1. BiI2Cl (No. 12): r²SCAN+D4 conduction-band effective mass 0.39 m0
2. Bi4PbHg3Na2 (No. 123): r²SCAN+rVV10 net transport spin polarization along the majority-spin direction 0.0 %
3. Al3Be5B4 (No. 121): r²SCAN with the coupling to phonons Sommerfeld constant γ from r2SCAN 4.47 mJ/(mol K²)
4. Ti2Ba3GeO9 (No. 8): r²SCAN formation enthalpy -3.06 eV/atom
5. Nb2PbCF2 (No. 164), wavelength: 633, thickness: 10: PBEsol, for the best-conducting or the mean polarisation lowest plasmon energy ħω_p (highest-conductivity or averaged polarization) 4.74 eV
6. Ag3NbSbO14P3 (No. 9): r²SCAN cell volume per atom 13.1 Å3/atom
7. SnSiN2 (Cmce): r²SCAN cell volume per atom 15.4 Å3/atom
8. GaPdMg2 (No. 225), wavelength: 633, thickness: 10: GGA-PBEsol lowest plasma energy ħω_p over all polarisations 7.56 eV, reflectance R at λ = 633 nm 84 %, plasmonic figure of merit −ε′/ε″ at 633 nm 1.84, lightness index L* 93, colour coordinate a* -2, b* value 6
9. ZnNaAs (No. 129): r²SCAN with spin-orbit coupling E_inv (r2SCAN, negative for inverted bands) 0.95 eV
10. MgMoO4 (magnesium molybdate) (No. 63): r²SCAN static dielectric constant ε0 6.9 [experiment: MgMoO4 (C2/m): static permittivity = 7.07 (ceramic, at microwave frequency)]
11. FeLa2N3 (No. 71): r²SCAN, averaged at 300 K direction-averaged hole mass 1.37 m0
12. Ir2ThGe2 (No. 129): isotropic Eliashberg theory in PBEsol, with spin-orbit coupling isotropic Migdal–Eliashberg critical temperature including the spin-orbit interaction 1.3 K